We ran r²SCAN+rVV10 on a freestanding (101)-oriented HfO2 thin film 8 cation layers thick, cut from the ferroelectric orthorhombic Pca2_1 phase (polar axis c, with 3 H2O taken up on each face and 1 × (H⁺ taken off on the positive face and H⁺ added on the negative face) per 36 Å² cell) (remark: the same calculation in HSE06 missed its lab check; some molecules are loosely bound and turn easily; sensitive to the arrangement of H; the k-mesh can miss a band edge) and found that its ionization energy (IE) from the bulk VBM at the face with positive polarization charge is 6.87 eV and its bulk-based ionization potential (IP) of the negative polar face is 5.87 eV.
We ran r²SCAN+rVV10 on an unsupported (100) thin film of I41/amd anatase TiO2 with a thickness of 8 metal-atom layers (2×1 cell, with 2 NH3 taken up on each face per 72 Å² cell) (remark: not checked against measurements; sensitive to the arrangement of H; the k-mesh can miss a band edge) and found that its ionisation potential averaged over the two faces is 6.21 eV, its E_vac − E_CBM averaged over both faces is 3.36 eV and its calculated E_gap (counting any surface states) is 2.86 eV.
We ran r²SCAN+rVV10 on a vacuum-separated ZrO2 (-111) slab containing 2 cation layers and constructed from the monoclinic structure (space group P21/c) (bare) (remark: not checked against measurements; the k-mesh can miss a band edge) and found that its ionisation potential averaged over the two faces is 6.78 eV, its E_vac − E_CBM averaged over both faces is 2.61 eV and its calculated E_gap (counting any surface states) is 4.17 eV.
We ran r²SCAN+rVV10 on a free-standing (001) film of 6 cation layers cut from polar orthorhombic (Pca21) Hf0.5Zr0.5O2 (polar axis c, Hf and Zr in alternate planes, with 1 × (Cl⁻ added on the positive face and H⁺ added on the negative face) per 26 Å² cell) (remark: not checked against measurements; sensitive to the arrangement of H; the k-mesh can miss a band edge) and found that its ionization energy (IE) of the surface toward which the polarization points is 6.77 eV, its IE of the P⁻ face is 6.35 eV, its χ (P⁺ surface) is 3.32 eV, its E_vac − E_CBM at the negative polar face is 2.90 eV and its calculated E_gap (counting any surface states) is 3.45 eV.
We ran one-shot HSE06 on r²SCAN+rVV10 orbitals and geometries on a freestanding (10-10)-oriented film of wurtzite ZnO (P63mc, 6 cation layers thick) (2×1 cell, with 1 × (O added as a peroxide) on each face per 34 Å² cell) (remark: not checked against measurements; the k-mesh can miss a band edge) and found that its ionisation potential averaged over the two faces is 7.43 eV, its E_vac − E_CBM averaged over both faces is 5.42 eV and its calculated E_gap (counting any surface states) is 2.01 eV.
When a free-standing (101) film of 6 cation layers cut from tetragonal (P42/nmc) HfO2 (indexed on a 3.6 × 3.6 × 5.2 Å cell, bare, doped with 1 Si for Hf per 45 Å² cell, dopants in the second cation layer) is calculated with r²SCAN+rVV10 (remark: not checked against measurements; the k-mesh can miss a band edge), the E_vac − E_VBM at the surface closest to the dopants is 7.34 eV, the ionization potential on the side away from the dopants is 7.16 eV, the depth of the conduction band minimum below the vacuum level of the face near the dopants is 2.70 eV, the surface electron affinity on the side of the slab furthest from the dopant atoms is 2.52 eV and the calculated E_gap (counting any surface states) is 4.64 eV.